DFT results

Formula & Symmetry & System & Functional & Formation energy [eV] \\
\hline
NaIrS2 & P-3m1 & neutral Ir vacancy defect, 36-atom simulation cell, with respect to the elemental phases & PET-OMat-S (machine-learned potential) & 2.31 \\